With vdW-DF, we obtain for Ta2VMoO6 (R3) (remark: doubtful: it includes the strain energy of another functional's geometry) an energy relative to the composition-weighted average of V3MoO6 and Ta3MoO6 in their R3 forms of -79.34 meV per atom.